Compound & System & Method & Remark & Result \\
\hline
amorphous InGaZnO4 cooled from the melt at 3 K/ps & O atom (bonded to 1 In, 1 Ga and 1 Zn; to 2 In, 1 Ga and 1 Zn without the defect; 3.51 Å from the defect) at interstitial H (charge -1; as a hydroxyl; nearest metals Zn at 2.5 Å, Zn at 2.6 Å, Ga at 2.7 Å, Zn at 2.8 Å and Ga at 3.2 Å) & DFT (r2SCAN) & such values missed their lab check; a learned potential made the glass; metals trap two of the electrons, and in HSE06 such forms are almost never as stable as charge +1; includes a lasting rearrangement of the glass & ¹⁷O C_Q 4.69 MHz; quadrupolar asymmetry parameter ηQ 0.79 \\
α-cristobalite SiO2(101) with 2.4 OSiMe3 and 2.4 OH per nm² & C atom (in C2H4O2; bonded to 2 O and C, and to C of the surface) of reacted acetic acid (turned into C3H7O2 (with CH3 from the slab, on Si)), coverage 0.61 per nm² & HSE06 ΔSCF on r2SCAN+rVV10 geometries & not checked against measurements; one of several forms of this termination; other products may be lower & C 1s BE shift (reference: C attached to C and 2 O in AcOH vapor) -2.31 eV \\
reaction Si(CH3)(OC(CF3)(CHC(CF3)(O)))* → hfac* + SiCH3* on Ru(0001) & hfac: hexafluoroacetylacetonate & harmonic transition-state theory on r2SCAN+rVV10//rev-vdW-DF2 & the same calculation in rev-vdW-DF2 missed its lab check on barriers & log10 of the forward rate coefficient in s⁻¹ at 200 °C 9.1; log10 of the forward rate coefficient in s⁻¹ at 300 °C 9.8; log10 of the forward rate coefficient in s⁻¹ at 400 °C 10.2; lg(k_rev/s⁻¹) at 300 °C, site-normalised, unit coverages 8.7 \\
polar o-phase of HfO2 (Pca2₁) & cell relaxed to zero stress & r2SCAN+rVV10 & - & lattice parameter a 5.231 angstrom; lattice parameter b 5.019 angstrom; lattice constant c 5.043 angstrom \\
Si(111) capped by a monolayer of F, one on each topmost Si & etch step (*Si)SiF3 + *Si-F → *Si + *Si + SiF4(g) (SiF4 leaving, with a neighbour's F; once the site has reacted with 2 F2), periodic surface cell, 1.15 nm² in area & transition-state theory on rev-vdW-DF2//r2SCAN+rVV10 & r2SCAN+rVV10 missed its lab check on barriers; an adsorbed atom starts beneath the surface & lg(k/s⁻¹) for passage over the barrier at 25 °C -1.8; lg(k/s⁻¹) for passage over the barrier at 250 °C 4.7; lg(k/s⁻¹) for passage over the barrier at 600 °C 8.2 \\
β-silicon carbide & Al_C, +3 charge state with 2 unpaired electrons, Al displaced to an interstitial-like position next to a vacancy & hybrid DFT (HSE06) & its small supercell probably lowers the symmetry; from a small supercell, whose images affect the defect strongly & aluminum–carbon separation (3 closest C atoms neighbouring Al or its initial position) 2.06 angstrom; longitudinal force constant between Al and each of the 3 nearest C atoms neighboring it or its starting site 4.8 eV/Å²; aluminum–silicon separation (3 closest Si atoms neighbouring Al or its initial position) 2.27 angstrom; longitudinal force constant between Al and each of the 3 nearest Si atoms neighboring it or its starting site 11.3 eV/Å²; interatomic distance between Al and the 4th nearest of the silicon atoms neighboring it or its starting position 3.46 angstrom; stretching constant k(Al–Si) for the 4th nearest Si among atoms neighboring Al or its starting site 0.4 eV/Å² \\
clean (211) surface of molybdenum & recoil ejection of Mo from the surface, kick along the outward normal to the Mo atom, which has 8 Mo-Mo bonds to the surface and is outermost, 0.97 nm² cell at 0 K & DFT (r2SCAN) & this method missed its lab check on differences between elements' cohesive energies & E_removal (neutral Mo to infinite separation, unrelaxed) 6.85 eV \\